Simulation summary

Q: What does DFT-r2SCAN give for Heusler AgAuZn2?
A: The density is 11.65 g/cm3, the energy relative to the most stable decomposition products is -5 meV per atom and the DOS at the Fermi level is 0.23 per eV per atom.

Q: What does DFT-r2SCAN give for Li4Nb2O5 [Cmmm]?
A: The density is 4.48 g/cm3, the energy relative to the most stable decomposition products is 237 meV per atom, the cohesive energy of the solid is 5.23 eV/atom and the DOS at the Fermi level is 0.21 per eV per atom.

Q: What does r2SCAN+rVV10 give for Sc4SbS2 [Cmcm]?
A: The modulus of rigidity (G) is 49 GPa and the Young's modulus is 125 GPa.

Q: What does DFT-r2SCAN give for the (110) face of Ba6AgO2 [C2/c]?
A: The γ_surf is 0.33 J m-2.

Task: estimate the DFT-r2SCAN result for Na6Au2Zn [C2/m].
Answer: formation energy -0.17 eV/atom

Q: What does DFT-r2SCAN give for the (112) surface of Ca5Si2N6 [C2/c]?
A: The γ_surf is 1.23 J m-2.

Q: What does perturbation theory (r2SCAN) give for Ag2BeSnS4 [I-42m]?
A: The ε∞ used in AMSET is 6.7.

Task: estimate the r2SCAN+rVV10 result for ordered AgAlTe1.5S0.5 [C2].
Answer: density 5.14 g/cm3, energy relative to the most stable decomposition products 37 meV per atom and cohesive energy of the solid 3.54 eV/atom

Q: What does DFT-r2SCAN give for Fe3Co7 [C2/m]?
A: The modulus of rigidity (G) is 110 GPa and the Young's modulus is 280 GPa.

Q: What does r2SCAN+rVV10 give for grumiplucite (Bi2HgS4)?
A: The density is 6.99 g/cm3, the energy relative to the most stable decomposition products is -11 meV per atom and the cohesive energy of the solid is 3.00 eV/atom.
When it is measured, the density is 7 g/cm³ (grumiplucite, calculated from X-ray cell).

Task: estimate the r2SCAN+rVV10 result for Cs2Ag2F5 [P4/mmm].
Answer: formation energy -2.08 eV/atom

Task: estimate the DFT-r2SCAN result for Fe4CoAl5 [P4/mmm] (treated as non-magnetic).
Answer: formation energy -0.17 eV/atom